Si36O75H6 model of amorphous SiO2 with a 1:6 OH-to-Si ratio, reaction Si-OH + NH3 → Si-NH2 + H2O of one molecule with one Si-OH bond, one site selected for low TS energy, d(Si–O) = 1.61 Å, ∠Si–O–H = 125°, attacked Si with 4 O neighbors, leaving O with 1 H and 1 Si by r2SCAN+rVV10 (remark: this method missed its lab check on reaction energies; the glass is a bond-switching model) -> reaction energy (from the free gas and the empty glass, with the by-product removed to the gas, negative if favourable) 0.58 eV